Simulation summary

Q: What does optB86b-vdW give for Ta6PdRhPt4 (I4/mmm, No. 139) (remark: doubtful: it includes the strain energy of another functional's geometry)?
A: The energy of mixing ΔE_mix (reference states: Ta3RhPt2 and Ta3PdPt2, both in space group P4/mmm) is -0.764 meV per atom.